trigonal Fe₂BaO₆ (space group No. 162) / r2SCAN+U / site magnetic moment (max.): 2.66 Bohr magnetons / magnetization: 0.00 T / energy gain of the FM state over the most stable alternative spin configuration: -104 meV per magnetic atom
cubic Na₂Cs₆Te (space group No. 225) / GGA-PBE / V/N: 88 Å3/atom